Simulation summary

intermetallic CoNi₅Ga₂ (space group I4/mmm, No. 139) / PBEsol / net magnetization 0.33 μ_B/atom
Sr₂Ca₄SeTe₅ (space group C2/m, No. 12) / PBEsol / directionally averaged hole effective mass (harmonic mean) 0.324 m0 / alloy formation enthalpy from the C2/m parent compounds Sr₆SeTe₅ and Ca₆SeTe₅ 8.042 meV atom⁻¹
intermetallic InAl₈ (space group I4/mmm, No. 139), neutral indium on the aluminum site (next to 10 Al and 2 In), 27-atom cell, Al-rich / LDA (remark: doubtful: it includes the strain energy of another functional's geometry) / E_f -0.14 eV
intermetallic Sc₂AuAl₃ (space group R3̄m, No. 166), substitutional indium impurity at the gold site, 1 in 8 / LDA / electronic density of states near the Fermi level (within about 0.4 eV) 0.726 states/eV per atom
K2P3 (space group Fddd), Ba substituting for K (8-fold site), 1 in 16 / HSE06 (remark: doubtful: it includes the strain energy of another functional's geometry) / energy of substitution -0.26 eV
FeNi2 (space group Cmcm), (001) surface, 7.0 Å film / HSE06 (remark: doubtful: the cells may be in different spin or electronic states, so their differences needn't come from the stated change) / net magnetization 1.63 μ_B/atom
intermetallic IrCo₂Ni (space group P6̄m2, No. 187), (112̄0) face, 5.2 Å film / r²SCAN+rVV10 (remark: doubtful: it includes the strain energy of another functional's geometry) / surface energy σ 2.89 J m⁻²
intermetallic Ca₂Pd₃Sn₂ (space group R3m, No. 160), substitutional sodium impurity at the calcium site (11-fold site), 25% Na / MS0 / electronic density of states near the Fermi level (within about 0.4 eV) 0.450 states/eV per atom